DFT results

[r2SCAN] Ag2Al3Eu (space group #191): EFG tensor eigenvalue V_zz for Al = -0.67 ×10²¹ V/m², asymmetry parameter of the electric field gradient at Al = 0.75, modulus of the aluminum nuclear quadrupole coupling e²Qq/h = 2.39 MHz, Al NQR frequency ν_NQR (highest line) = 0.658 MHz
[r2SCAN+rVV10] Br4CdCu (space group #14): volume = 26.5 Å³ per atom
[r2SCAN] LiO6SbW (space group #60): energy above the convex hull = 0.0 meV atom⁻¹, cohesive energy E_c = 5.30 eV per atom, theoretical density = 6.64 g/cc, formation energy with SOC = -2.051 eV per atom
[r2SCAN] CsKMo3O10 (space group #2): band gap pressure coefficient = -6.1 meV/GPa, calculated volume deformation potential of the band gap a_V = 0.11 eV, calculated dE_g^dir/d ln V = 0.27 eV, bulk modulus B = 18.6 GPa
[r2SCAN] As4Ca2Ni3Pt (space group #115): occupation n_4p per As atom = 3.9, E_F-referenced center of mass of the occupied As 4p partial DOS = -4.15 eV
[HSE06] Pb(XeF2)3(AsF6)2 (space group C2/m): calculated smallest valence-to-conduction band separation at the same k-point = 4.40 eV, bandgap calculated with spin–orbit coupling (SOC) = 4.29 eV, calculated direct gap E_g,dir with spin-orbit coupling included = 4.31 eV
[r2SCAN] HfMn4V (space group #160): unscreened intraband plasma energy = 3.47 eV, smallest principal Drude plasma energy ħω_p = 3.28 eV, position of the lowest plasmon resonance = 17.03 eV, α_s (opaque sample) = 43 %, visible light transmittance of a 10 nm film = 18 %, width of the energy range where the principal components of Re ε differ in sign = 0.00 eV
[r2SCAN+U+rVV10 shifted to the HSE06 gap] FePtCl6·6H2O (space group #2): calculated onset–gap separation (E_onset − E_gap) = 0.00 eV, threshold energy for direct absorption of 10 per micrometer = 3.76 eV, 589 nm absorption coefficient due to k-conserving transitions = 0.00 per μm, limiting efficiency of a 0.5-micrometre-thick solar cell based on the direct absorption spectrum = 4.9 %